{"compound": "orthorhombic Al2NP", "space_group": "#31", "method": "DFT (PBEsol)", "volume [Å3/atom]": 14.6}